Relaxed structures from a DFT study of the reaction N-H* + Ta(NtBu)(NEt2)3 → N-Ta(NHtBu)(NEt2)3* (addition across a double bond) on β-Si3N4(0001) with 6.0 NH2 and 6.0 NH per nm²

They can include metastable forms, forms that only their symmetry keeps from distorting, and reference structures, such as a clean host or a free molecule. Many lattices were held, and may come from another functional. Learned potentials proposed many of the starting structures, and made any amorphous part.

A slab (16 C, 84 H, 73 N, 45 Si and 1 Ta atoms), relaxed in r2SCAN+rVV10 with the first 60 atoms held:
219
Lattice="13.1581 0 0 -6.5791 11.3953 0 0 0 30" pbc="T T F"
H 10.907 0.976 6
H 6.859 1.361 6
H 1.971 1.461 6
H 4.328 4.775 6
H 0.28 5.159 6
H 8.55 5.26 6
H -2.251 8.573 6
H 6.859 8.958 6
H 1.971 9.058 6
H 4.546 1.866 6.36
H -0.657 2.727 6.36
H 9.269 3.005 6.359
H -2.033 5.664 6.36
H 5.922 6.525 6.36
H 2.689 6.803 6.359
H 4.546 9.463 6.36
H -0.657 10.323 6.36
H -3.89 10.602 6.359
N 8.772 0 7.197
Si 10.487 0.212 7.197
Si 7.731 1.379 7.197
Si 1.52 2.207 7.197
N -0.203 2.392 7.197
N 4.609 2.426 7.197
N 8.752 2.779 7.197
N 2.193 3.798 7.197
Si 3.908 4.011 7.197
Si 1.152 5.177 7.197
Si 8.099 6.006 7.197
N -1.97 6.225 7.197
N 6.376 6.191 7.197
N 2.173 6.577 7.197
N -4.386 7.597 7.197
Si -2.672 7.809 7.197
Si 7.731 8.975 7.197
Si 1.52 9.804 7.197
N -0.203 9.989 7.197
N 4.609 10.023 7.197
N -4.406 10.375 7.197
N 4.386 0 8.649
N 10.985 1.02 8.649
N 1.97 1.372 8.649
N 6.783 1.406 8.649
Si 5.059 1.591 8.649
Si -1.152 2.42 8.649
Si 9.251 3.586 8.649
N -2.193 3.799 8.649
N 4.406 4.818 8.649
N 0.203 5.205 8.649
N 8.549 5.171 8.649
Si -1.52 5.389 8.649
Si 5.427 6.218 8.649
Si 2.672 7.384 8.649
N 4.386 7.597 8.649
N -2.173 8.617 8.649
N 1.97 8.969 8.649
N 6.782 9.003 8.649
Si 5.059 9.188 8.649
Si -1.152 10.017 8.649
Si -3.908 11.183 8.649
Si 10.493 0.2 10.1
Si 7.738 1.389 10.101
Si 1.506 2.207 10.102
N -0.219 2.39 10.095
N 4.617 2.414 10.094
N 8.761 2.79 10.093
N 2.193 3.798 10.131
Si 3.913 3.999 10.102
Si 1.16 5.189 10.102
Si 8.084 6.006 10.1
N -1.961 6.21 10.094
N 6.359 6.19 10.095
N 2.181 6.591 10.096
N -4.386 7.597 10.128
Si -2.664 7.796 10.099
Si 7.739 8.988 10.098
Si 1.506 9.803 10.103
N -0.218 9.989 10.094
N 4.617 10.01 10.095
N -4.399 10.39 10.094
N 2.193 11.394 10.13
N -2.165 8.598 11.55
N 4.385 0 11.645
N 10.991 1.001 11.554
N 1.95 1.375 11.558
N 6.793 1.42 11.553
Si 5.074 1.587 11.554
Si -1.163 2.407 11.557
Si 9.247 3.599 11.553
N -2.193 3.796 11.646
N 4.41 4.802 11.557
N 0.218 5.217 11.558
N 8.532 5.171 11.551
Si -1.502 5.382 11.555
Si 5.416 6.207 11.557
Si 2.667 7.401 11.559
N 1.949 8.973 11.561
N 6.794 9.018 11.551
Si 5.074 9.186 11.557
Si -1.164 10.006 11.554
Si -3.912 11.198 11.556
N 4.386 7.598 11.652
N -0.159 2.42 12.941
N 4.56 2.451 12.936
N 8.753 2.725 12.935
N -2.01 6.247 12.937
N 6.423 6.213 12.937
N 2.178 6.522 12.941
N -0.165 10.017 12.94
N 4.558 10.05 12.943
N -4.401 10.317 12.936
Si 10.469 0.23 13.015
Si 7.72 1.365 13.016
Si 1.536 2.209 13.021
Si 3.897 4.024 13.018
Si 1.145 5.162 13.022
Si 8.118 6.003 13.012
Si -2.678 7.817 13.007
Si 7.733 8.95 13.004
Si 1.529 9.806 13.025
N 8.766 0.001 13.177
N 2.193 3.798 13.185
N -4.38 7.589 13.164
H 4.142 1.817 13.619
H 9.517 2.667 13.611
H -0.497 3.102 13.622
H -2.436 5.616 13.618
H 2.936 6.473 13.623
H 6.095 6.902 13.617
H 4.104 9.417 13.606
H -3.635 10.257 13.61
H -0.502 10.706 13.615
N 10.894 1.148 14.418
N 6.718 1.291 14.419
N 2.098 1.37 14.425
N 4.345 4.921 14.43
N 0.146 5.099 14.433
N 8.689 5.174 14.415
N -2.257 8.726 14.411
N 6.719 8.863 14.395
N 2.092 8.98 14.432
H 1.798 0.41 14.539
H 8.397 4.214 14.539
H 5.328 5.132 14.544
H 6.019 9.589 14.469
H 11.876 1.345 14.56
H 6.051 2.038 14.563
H -0.524 5.847 14.556
H 1.804 8.019 14.557
H -1.279 8.942 14.551
H 10.461 0.806 15.268
H 7.211 1.06 15.272
H 2.019 1.893 15.287
H 3.942 4.56 15.285
H 0.653 4.916 15.29
H 8.623 5.698 15.278
H -2.681 8.385 15.264
H 7.205 8.726 15.272
H 2.046 9.5 15.302
H 4.228 8.29 15.883
H 5.265 10.44 15.985
H -0.444 10.51 16.08
H 9.133 2.528 16.176
H 0.102 8.028 16.416
H 7.761 3.522 16.694
H -2.038 10.192 16.779
C 8.631 2.961 17.047
C 4.291 8.248 16.982
C -1.005 10.465 17.016
H 3.421 6.283 17.079
C 5.199 10.492 17.081
H -1.449 7.734 17.225
H 5.296 7.866 17.216
H -5.839 10.894 17.218
H 11.489 0.131 17.299
H 2.251 7.6 17.265
C -0.413 8.055 17.381
H 5.567 0.07 17.459
H 9.321 3.675 17.506
C 3.262 7.273 17.516
H 6.907 9.208 17.547
N 4.14 9.589 17.542
H 7.412 1.26 17.558
C 6.577 10.24 17.688
C 8.18 1.881 18.024
C -0.366 9.465 17.985
H 0.068 7.338 18.053
N 0.993 9.865 18.236
H 10.937 2.249 18.377
N 9.244 0.983 18.458
H 3.328 7.186 18.606
Ta 2.653 10.394 18.64
H 6.579 10.444 18.763
H 7.701 2.36 18.893
C 10.379 1.637 19.104
H -2.204 9.222 19.125
C -1.153 9.474 19.302
H 11.089 0.856 19.423
H -1.107 10.466 19.76
H 9.41 3.348 20.034
H -0.74 8.747 20.005
C 10.011 2.481 20.318
H 5.01 9.707 20.251
H 1.352 7.632 20.361
N 2.949 9.861 20.547
H 10.912 2.851 20.814
H 9.437 1.885 21.034
C 4.297 9.678 21.083
H 0.974 9.934 21.215
C 1.659 7.902 21.376
H 4.392 8.67 21.517
C 1.9 9.406 21.456
H 2.563 7.336 21.617
H 11.276 0.325 21.703
H 0.874 7.591 22.073
C 4.699 10.714 22.129
H 2.154 9.684 22.489
H 5.703 10.505 22.511
H 4.014 10.713 22.981

A slab (16 C, 84 H, 73 N, 45 Si and 1 Ta atoms), relaxed in r2SCAN+rVV10 with the first 60 atoms held:
219
Lattice="13.1581 0 0 -6.5791 11.3953 0 0 0 30" pbc="T T F"
H 10.907 0.976 6
H 6.859 1.361 6
H 1.971 1.461 6
H 4.328 4.775 6
H 0.28 5.159 6
H 8.55 5.26 6
H -2.251 8.573 6
H 6.859 8.958 6
H 1.971 9.058 6
H 4.546 1.866 6.36
H -0.657 2.727 6.36
H 9.268 3.005 6.359
H -2.033 5.664 6.36
H 5.922 6.525 6.36
H 2.69 6.803 6.359
H 4.546 9.463 6.36
H -0.657 10.323 6.36
H -3.89 10.602 6.359
N 8.772 0 7.197
Si 10.487 0.212 7.197
Si 7.731 1.378 7.197
Si 1.52 2.207 7.197
N -0.203 2.392 7.197
N 4.609 2.426 7.197
N 8.752 2.779 7.197
N 2.193 3.798 7.197
Si 3.908 4.011 7.197
Si 1.152 5.177 7.197
Si 8.099 6.006 7.197
N -1.97 6.225 7.197
N 6.376 6.19 7.197
N 2.173 6.577 7.197
N -4.386 7.597 7.197
Si -2.672 7.809 7.197
Si 7.731 8.975 7.197
Si 1.52 9.804 7.197
N -0.203 9.989 7.197
N 4.609 10.023 7.197
N -4.406 10.375 7.197
N 4.386 0 8.649
N 10.985 1.02 8.649
N 1.97 1.372 8.649
N 6.782 1.406 8.649
Si 5.059 1.591 8.649
Si -1.152 2.42 8.649
Si 9.251 3.586 8.649
N -2.193 3.798 8.649
N 4.406 4.818 8.649
N 0.203 5.205 8.649
N 8.549 5.171 8.649
Si -1.52 5.39 8.649
Si 5.427 6.218 8.649
Si 2.672 7.384 8.649
N 4.386 7.597 8.649
N -2.173 8.617 8.649
N 1.97 8.969 8.649
N 6.782 9.003 8.649
Si 5.059 9.188 8.649
Si -1.152 10.017 8.649
Si -3.908 11.183 8.649
N 8.771 0 10.127
Si 10.492 0.2 10.099
Si 7.738 1.39 10.102
Si 1.505 2.208 10.102
N -0.219 2.392 10.095
N 4.617 2.413 10.095
N 8.759 2.793 10.095
N 2.192 3.799 10.13
Si 3.913 3.998 10.102
Si 1.158 5.189 10.103
Si 8.084 6.006 10.101
N -1.962 6.211 10.095
N 6.359 6.189 10.095
N 2.181 6.59 10.095
N -4.386 7.597 10.129
Si -2.665 7.797 10.1
Si 7.739 8.988 10.1
Si 1.505 9.805 10.1
N -0.22 9.989 10.094
N 4.617 10.01 10.093
N -4.398 10.39 10.095
N 4.387 0.001 11.649
N 10.989 1.003 11.552
N 1.953 1.378 11.557
N 6.795 1.42 11.556
Si 5.077 1.588 11.557
Si -1.164 2.407 11.557
Si 9.243 3.601 11.559
N 4.409 4.801 11.556
N 0.214 5.217 11.558
N 8.53 5.175 11.556
Si -1.506 5.385 11.557
Si 5.414 6.206 11.556
Si 2.666 7.4 11.556
N 4.385 7.597 11.648
N -2.169 8.6 11.552
N 1.951 8.972 11.552
N 6.795 9.018 11.553
Si 5.075 9.184 11.553
Si -1.163 10.005 11.556
Si -3.911 11.2 11.556
N 10.963 3.798 11.652
N -0.158 2.416 12.94
N 4.565 2.454 12.939
N 8.747 2.729 12.943
N 6.418 6.219 12.938
N -2.017 6.253 12.939
N 2.176 6.521 12.939
N -0.159 10.009 12.94
N 4.564 10.049 12.934
N -4.406 10.326 12.938
Si 10.474 0.225 13.011
Si 7.722 1.362 13.021
Si 1.536 2.209 13.021
Si 3.897 4.024 13.018
Si 1.144 5.161 13.021
Si 8.113 6.01 13.016
Si -2.685 7.824 13.012
Si 7.723 8.964 13.015
Si 1.537 9.809 13.013
N 8.771 0.001 13.17
N 2.193 3.798 13.184
N -4.389 7.599 13.177
H 4.154 1.82 13.626
H 9.509 2.676 13.622
H -0.504 3.085 13.629
H -2.441 5.621 13.62
H 2.938 6.469 13.617
H 6.083 6.907 13.615
H 4.129 9.415 13.605
H -3.645 10.275 13.617
H -0.497 10.691 13.62
N 10.905 1.122 14.419
N 6.725 1.274 14.426
N 2.096 1.378 14.433
N 4.339 4.929 14.425
N 0.144 5.097 14.433
N 8.676 5.182 14.425
N -2.254 8.735 14.416
N 6.721 8.887 14.417
N 2.116 8.976 14.404
H 5.322 5.134 14.549
H 1.825 8.017 14.534
H 1.781 0.424 14.558
H 11.889 1.293 14.579
H 6.07 2.023 14.601
H 8.371 4.228 14.558
H -0.524 5.848 14.55
H -1.273 8.93 14.568
H 6.037 9.619 14.557
H 10.436 0.816 15.263
H 7.174 0.954 15.275
H 2.004 1.913 15.287
H 3.92 4.591 15.283
H 0.657 4.928 15.29
H 8.608 5.718 15.28
H -2.712 8.429 15.265
H 7.192 8.642 15.277
H 2.155 9.491 15.275
H 4.123 8.421 15.863
H 8.801 2.512 16.261
H 0.264 9.703 16.271
H 10.454 3.106 16.42
H 1.876 7.275 16.516
H -1.165 10.698 16.461
H 5.015 7.089 16.603
H 5.076 1.456 16.818
C 4.54 8.055 16.804
C 9.503 2.997 16.947
C -0.403 10.138 17.022
H 11.788 1.495 17.051
H 5.308 8.756 17.145
H 5.009 11.145 17.101
H 9.131 4.001 17.171
H 2.846 5.946 17.179
H -1.614 8.338 17.154
H 6.535 2.352 17.259
C 2.386 6.913 17.411
C 11.48 0.661 17.697
C 5.674 1.81 17.662
C -1.059 9.011 17.815
C 3.452 7.916 17.873
N 0.372 11.049 17.864
N 10.072 0.809 18.062
N 2.844 9.2 18.115
C 9.633 2.193 18.235
H 5.062 2.512 18.237
H 1.637 6.762 18.193
H -0.293 8.424 18.327
C 6.129 0.653 18.547
H 0.297 0.493 18.574
H -1.755 9.394 18.567
Ta 2.207 10.781 18.638
H 8.645 2.187 18.723
C 12.414 0.588 18.9
H 10.3 2.719 18.939
H 5.25 0.171 19.005
H 4.598 6.449 18.998
C 4.095 7.406 19.171
H 6.696 1.063 19.397
H -0.82 1.488 19.518
H 4.834 8.127 19.531
H 5.586 11.119 19.523
H 3.342 7.264 19.95
H 1.271 8.181 20.101
N 2.095 10.733 20.64
H 8.521 1.431 20.669
C 1.084 8.521 21.122
H 0.073 8.936 21.157
H 10.852 0.895 21.344
C 8.713 0.603 21.365
C 2.107 9.569 21.527
H 3.107 9.114 21.566
H 1.13 7.653 21.787
H 7.888 0.632 22.096
C 10.037 0.87 22.072
H 1.882 9.905 22.549
H 10.011 1.827 22.602
H 10.259 0.088 22.802

A slab (16 C, 84 H, 73 N, 45 Si and 1 Ta atoms), relaxed in r2SCAN+rVV10 with the first 60 atoms held:
219
Lattice="13.1581 0 0 -6.5791 11.3953 0 0 0 30" pbc="T T F"
H 10.907 0.976 6
H 6.859 1.361 6
H 1.971 1.461 6
H 4.328 4.775 6
H 0.28 5.159 6
H 8.55 5.26 6
H -2.251 8.573 6
H 6.859 8.958 6
H 1.971 9.058 6
H 4.546 1.866 6.36
H -0.657 2.727 6.36
H 9.269 3.005 6.359
H -2.033 5.664 6.36
H 5.922 6.525 6.36
H 2.689 6.803 6.359
H 4.546 9.463 6.36
H -0.657 10.323 6.36
H -3.89 10.602 6.359
N 8.772 0 7.197
Si 10.487 0.212 7.197
Si 7.731 1.379 7.197
Si 1.52 2.207 7.197
N -0.203 2.392 7.197
N 4.609 2.426 7.197
N 8.752 2.779 7.197
N 2.193 3.798 7.197
Si 3.908 4.011 7.197
Si 1.152 5.177 7.197
Si 8.099 6.006 7.197
N -1.97 6.225 7.197
N 6.376 6.191 7.197
N 2.173 6.577 7.197
N -4.386 7.597 7.197
Si -2.672 7.809 7.197
Si 7.731 8.975 7.197
Si 1.52 9.804 7.197
N -0.203 9.989 7.197
N 4.609 10.023 7.197
N -4.406 10.375 7.197
N 4.386 0 8.649
N 10.985 1.02 8.649
N 1.97 1.372 8.649
N 6.783 1.406 8.649
Si 5.059 1.591 8.649
Si -1.152 2.42 8.649
Si 9.251 3.586 8.649
N -2.193 3.799 8.649
N 4.406 4.818 8.649
N 0.203 5.205 8.649
N 8.549 5.171 8.649
Si -1.52 5.389 8.649
Si 5.427 6.218 8.649
Si 2.672 7.384 8.649
N 4.386 7.597 8.649
N -2.173 8.617 8.649
N 1.97 8.969 8.649
N 6.782 9.003 8.649
Si 5.059 9.188 8.649
Si -1.152 10.017 8.649
Si -3.908 11.183 8.649
Si 10.49 0.197 10.1
Si 7.739 1.389 10.1
Si 1.504 2.209 10.099
N -0.22 2.386 10.093
N 4.615 2.416 10.089
N 8.764 2.788 10.088
N 2.191 3.801 10.127
Si 3.911 3.999 10.098
Si 1.161 5.196 10.102
Si 8.082 6.005 10.101
N -1.964 6.208 10.091
N 6.357 6.191 10.097
N 2.177 6.604 10.108
N 8.771 7.597 10.127
Si -2.666 7.793 10.094
Si 7.738 8.988 10.095
Si 1.508 9.799 10.125
N -0.217 9.984 10.093
N 4.612 10.004 10.097
N -4.399 10.389 10.091
N 2.192 11.391 10.135
N 6.797 1.434 11.547
Si 5.079 1.59 11.547
Si 9.25 3.598 11.547
Si -1.502 5.37 11.543
N -2.163 8.591 11.546
N 6.792 9.02 11.547
Si -1.17 10.006 11.543
Si -3.909 11.203 11.547
N 4.385 0.004 11.63
N 10.989 0.991 11.557
N 1.945 1.375 11.554
Si -1.165 2.396 11.553
N 10.969 3.787 11.632
N 4.401 4.805 11.553
N 0.218 5.224 11.553
N 8.531 5.17 11.55
Si 5.409 6.206 11.557
Si 2.652 7.411 11.583
N 1.93 8.982 11.617
Si 5.069 9.18 11.56
N 4.377 7.596 11.661
N -0.164 2.413 12.937
N 4.531 2.448 12.917
N 8.758 2.732 12.927
N -2.024 6.222 12.921
N 6.419 6.214 12.936
N -0.189 10.049 12.935
N 4.538 10.041 12.942
N -4.378 10.309 12.924
Si 10.461 0.227 13.021
Si 7.718 1.383 13.022
Si 1.529 2.21 13.015
Si 3.882 4.022 13.007
Si 1.131 5.167 13.024
Si 8.114 5.994 13.015
N 2.159 6.541 12.978
Si -2.677 7.793 12.991
Si 7.748 8.949 12.988
Si 1.498 9.827 13.104
N 8.758 0.015 13.194
N 2.179 3.803 13.181
N -4.378 7.582 13.163
H 4.101 1.813 13.592
H 9.499 2.698 13.628
H -0.508 3.093 13.616
H -2.443 5.591 13.606
H 2.928 6.46 13.647
H 6.091 6.897 13.619
H -3.621 10.263 13.605
H -0.572 10.724 13.593
H 4.16 9.415 13.652
N 10.925 1.115 14.424
N 2.098 1.37 14.417
N 6.746 1.405 14.413
N 4.337 4.913 14.416
N 0.11 5.065 14.41
N 8.662 5.168 14.433
N -2.185 8.652 14.405
N 6.739 8.899 14.376
H 6.065 9.649 14.447
H 1.786 0.415 14.543
H 11.914 1.298 14.542
H 5.971 2.04 14.502
H 5.325 5.106 14.523
H -1.18 8.763 14.48
H 8.331 4.22 14.567
H -0.552 5.813 14.567
H 1.724 8.097 14.611
N 1.831 9.117 14.657
H 6.812 0.72 15.156
H 4.56 7.938 15.197
H 7.232 8.757 15.248
H 10.52 0.743 15.274
H 2.038 1.894 15.28
H 3.938 4.552 15.274
H 0.586 4.807 15.262
H 8.561 5.712 15.282
H -2.554 8.243 15.255
H -0.5 10.126 15.614
H 4.524 0.82 15.925
H 8.48 1.295 16.135
H 3.34 7.268 16.256
C 4.262 7.862 16.255
H 5.813 10.011 16.267
H -2.825 9.959 16.383
N -0.059 10.362 16.499
H 5.351 6.037 16.583
Ta 1.93 9.689 16.636
H -0.202 7.674 16.702
H 6.333 7.471 16.84
N 3.938 9.191 16.786
C 4.943 0.869 16.935
H 5.746 1.61 16.947
H 9.644 3.242 16.87
H 10.819 1.939 17
H 1.256 5.57 17.041
C 5.334 7.053 16.984
C 5.089 10.034 17.088
H 4.727 11.063 17.119
C 8.725 1.327 17.2
C 9.874 2.315 17.402
H -0.484 5.383 17.351
C -2.354 9.95 17.368
C -1.13 10.882 17.384
H 4.15 1.213 17.608
H -2.077 8.924 17.622
H 7.827 1.743 17.69
C 0.431 5.874 17.694
C 0.252 7.388 17.654
N 2.394 11.36 17.667
N 1.508 8.134 17.798
H 5.144 6.991 18.059
H -3.092 10.295 18.1
H 6.575 8.945 18.304
H -0.463 7.685 18.437
C 5.862 9.764 18.392
H 10.031 2.56 18.456
H 0.649 5.506 18.699
H 6.426 10.661 18.668
H 2.564 6.594 18.777
C -0.622 10.991 18.812
H 10.62 0.349 18.923
H 6.736 0.351 18.879
C 2.331 7.66 18.912
H 3.283 8.187 18.863
C 3.039 11.296 18.98
H 5.191 9.53 19.222
H -0.207 10.038 19.152
H 3.2 10.244 19.225
H -1.437 11.278 19.484
H 8.563 1.578 19.918
C 8.891 0.562 20.152
C 1.692 7.868 20.28
H 0.743 7.334 20.379
H 1.5 8.929 20.462
H 1.439 11.39 20.476
H 9.582 0.627 20.997
H 2.361 7.503 21.065

A slab (16 C, 84 H, 73 N, 45 Si and 1 Ta atoms), relaxed in r2SCAN+rVV10 with the first 60 atoms held:
219
Lattice="13.1581 0 0 -6.5791 11.3953 0 0 0 30" pbc="T T F"
H 10.907 0.976 6
H 6.859 1.361 6
H 1.971 1.461 6
H 4.328 4.775 6
H 0.28 5.159 6
H 8.55 5.26 6
H -2.251 8.573 6
H 6.859 8.958 6
H 1.971 9.058 6
H 4.546 1.866 6.36
H -0.657 2.727 6.36
H 9.269 3.005 6.359
H -2.033 5.664 6.36
H 5.922 6.525 6.36
H 2.689 6.803 6.359
H 4.546 9.463 6.36
H -0.657 10.323 6.36
H -3.89 10.602 6.359
N 8.772 0 7.197
Si 10.487 0.212 7.197
Si 7.731 1.379 7.197
Si 1.52 2.207 7.197
N -0.203 2.392 7.197
N 4.609 2.426 7.197
N 8.752 2.779 7.197
N 2.193 3.798 7.197
Si 3.908 4.011 7.197
Si 1.152 5.177 7.197
Si 8.099 6.006 7.197
N -1.97 6.225 7.197
N 6.376 6.191 7.197
N 2.173 6.577 7.197
N -4.386 7.597 7.197
Si -2.672 7.809 7.197
Si 7.731 8.975 7.197
Si 1.52 9.804 7.197
N -0.203 9.989 7.197
N 4.609 10.023 7.197
N -4.406 10.375 7.197
N 4.386 0 8.649
N 10.985 1.02 8.649
N 1.97 1.372 8.649
N 6.783 1.406 8.649
Si 5.059 1.591 8.649
Si -1.152 2.42 8.649
Si 9.251 3.586 8.649
N -2.193 3.799 8.649
N 4.406 4.818 8.649
N 0.203 5.205 8.649
N 8.549 5.171 8.649
Si -1.52 5.389 8.649
Si 5.427 6.218 8.649
Si 2.672 7.384 8.649
N 4.386 7.597 8.649
N -2.173 8.617 8.649
N 1.97 8.969 8.649
N 6.782 9.003 8.649
Si 5.059 9.188 8.649
Si -1.152 10.017 8.649
Si -3.908 11.183 8.649
Si 10.491 0.197 10.101
Si 7.739 1.388 10.101
Si 1.504 2.21 10.099
N -0.22 2.385 10.093
N 4.617 2.417 10.089
N 8.764 2.787 10.087
N 2.192 3.801 10.127
Si 3.913 3.999 10.099
Si 1.163 5.196 10.101
Si 8.083 6.005 10.1
N -1.963 6.207 10.09
N 6.357 6.192 10.096
N 2.178 6.605 10.108
N 8.77 7.596 10.126
Si -2.666 7.791 10.093
Si 7.737 8.988 10.096
Si 1.507 9.799 10.127
N -0.217 9.986 10.091
N 4.613 10.004 10.099
N -4.401 10.389 10.09
N 2.192 11.39 10.136
Si 5.082 1.592 11.547
Si 9.252 3.598 11.543
N 8.532 5.169 11.548
Si -1.499 5.368 11.542
N -2.161 8.591 11.543
Si -1.176 10.01 11.536
Si -3.91 11.206 11.544
N 4.383 0.008 11.622
N 10.99 0.987 11.559
N 1.944 1.377 11.554
N 6.799 1.434 11.55
Si -1.165 2.393 11.555
N 10.971 3.786 11.629
N 4.404 4.804 11.554
N 0.221 5.223 11.553
Si 5.41 6.208 11.557
Si 2.652 7.414 11.584
N 1.923 8.982 11.623
N 6.795 9.02 11.552
Si 5.071 9.181 11.563
N 4.377 7.597 11.662
N -0.163 2.412 12.937
N 4.537 2.446 12.921
N 8.764 2.73 12.92
N -2.019 6.219 12.92
N 6.424 6.22 12.933
N -0.198 10.065 12.924
N -4.371 10.309 12.921
Si 10.458 0.225 13.025
Si 7.725 1.382 13.026
Si 1.53 2.211 13.016
Si 3.888 4.021 13.011
Si 1.135 5.166 13.023
Si 8.117 5.994 13.014
N 2.163 6.541 12.977
Si -2.67 7.791 12.989
Si 7.759 8.948 12.99
N 4.543 10.04 12.951
Si 1.482 9.826 13.11
N 8.757 0.008 13.199
N 2.184 3.803 13.182
N -4.37 7.58 13.163
H 4.102 1.812 13.592
H 9.501 2.705 13.625
H -0.509 3.089 13.619
H -2.443 5.589 13.602
H 2.939 6.45 13.636
H 6.091 6.895 13.622
H -3.61 10.267 13.599
H -0.598 10.715 13.595
H 4.178 9.409 13.663
N 10.913 1.127 14.422
N 2.1 1.368 14.415
N 6.787 1.445 14.44
N 4.34 4.917 14.415
N 0.117 5.07 14.412
N 8.665 5.165 14.429
N -2.172 8.649 14.4
N 6.765 8.914 14.391
H 6.101 9.676 14.439
H 1.787 0.414 14.542
H 5.995 2.065 14.501
H 5.325 5.116 14.535
H -1.166 8.746 14.486
H 11.898 1.306 14.566
H 8.33 4.219 14.57
H -0.55 5.815 14.562
H 1.645 8.081 14.589
N 1.747 9.099 14.668
H 6.785 0.713 15.139
H 10.469 0.799 15.27
H 2.051 1.893 15.279
H 3.925 4.588 15.278
H 0.599 4.825 15.265
H 8.586 5.711 15.278
H -2.557 8.264 15.254
H 7.272 8.824 15.263
H 5.036 7.927 15.59
H -0.574 10.154 15.59
H 3.388 7.374 15.674
H 4.526 0.918 15.873
H 5.378 10.184 15.983
H 8.405 1.206 16.275
C 4.201 7.776 16.285
H -2.927 10.079 16.272
H -0.282 7.55 16.518
N -0.149 10.368 16.489
Ta 1.807 9.598 16.674
H 5.275 5.972 16.838
N 3.8 9.083 16.823
C 4.919 0.939 16.894
H 5.751 1.646 16.935
H 9.682 3.079 17.005
C 4.934 9.985 16.967
H 10.797 1.722 17.106
H 1.039 5.419 17.191
C 8.678 1.207 17.334
H -0.734 5.321 17.26
C 4.593 6.691 17.303
C -2.491 10.049 17.273
C -1.229 10.927 17.34
H 4.557 10.949 17.3
H 4.122 1.31 17.547
C 9.877 2.137 17.525
C 0.045 7.315 17.536
H -2.263 9.011 17.529
H 6.559 8.636 17.552
C 0.146 5.801 17.697
H 3.722 6.138 17.658
N 1.307 8.023 17.779
N 2.293 11.22 17.771
H 7.814 1.655 17.853
C 6.055 9.541 17.904
H 6.808 10.333 17.975
H -3.238 10.419 17.983
H 5.097 7.107 18.177
H -0.744 7.694 18.204
H 10.066 2.366 18.577
H 0.202 5.498 18.745
C -0.777 10.997 18.79
H 6.625 0.303 18.9
H 5.676 9.342 18.912
H 10.534 0.144 19.034
H 2.126 6.529 19.012
C 1.967 7.615 19.019
H 2.962 8.062 19.031
H -0.444 10.016 19.139
C 2.944 11.108 19.08
H 3.093 10.049 19.301
H -1.602 11.332 19.427
H 8.557 1.419 20.048
C 8.803 0.375 20.255
H 0.201 7.558 20.299
C 1.207 7.987 20.287
H 1.111 9.069 20.387
H 1.301 11.257 20.523
H 9.464 0.359 21.126
H 1.738 7.609 21.165
